DFT results

When one impact of a neutral 50 eV Ne atom on bare monoclinic HfO2(-111) (incident along the normal, aimed at a point 0.1 Å from the highest Hf atom, on a line that passes 1.69 Å from O at the top and 0.10 Å from Hf 0.9 Å below the top, slab at 0 K, depths below the host's highest atom, negative above it) is calculated with r²SCAN molecular dynamics (remark: the pseudopotentials make the closest collision's repulsion too high; one trajectory, not a mean), the E_k(projectile) at t = 0.6 fs is 50.01 eV, the E_k(projectile) at t = 3.6 fs is 50.00 eV, the E_k(projectile) at t = 6.5 fs is 49.87 eV, the E_k(projectile) at t = 9.5 fs is 48.43 eV, the E_k(projectile) at t = 12.7 fs is 29.28 eV and the E_k(projectile) at t = 14.7 fs is 0.62 eV.